Calculated properties

Within PBEsol energies in the five-frequency model, Tl solute in Cu under −1.5 GPa at T = 237 °C (remark: positive pressure is hydrostatic tension) is found to have an impurity diffusion activation energy of 1.84 eV.
Within PBEsol energies in the five-frequency model, In solute in Cu under +1.5 GPa at T = 430 °C (remark: positive pressure is hydrostatic tension) is found to have an impurity diffusion activation energy of 1.80 eV.
Within PBEsol energies in the five-frequency model, Zr solute in Al under +1.5 GPa at T = 550 °C (remark: positive pressure is hydrostatic tension) is found to have an impurity diffusion activation energy of 1.82 eV.